First-principles data

Crystal; Space group; Theory; Remark; Result
gold tin antimonide (AuSnSb); P3m1; DFT (LDA); -; "DOS within ~0.2 eV of EF 0.458 states/eV per atom; average band velocity magnitude at EF 10.79 10⁵ m/s"
MnCo4Al2Cd; Pmmm; DFT-HSE06; doubtful: the cell isn't fully relaxed; lowest q = 0 optical phonon frequency ν_opt (minus sign if imaginary) -36.35 cm-1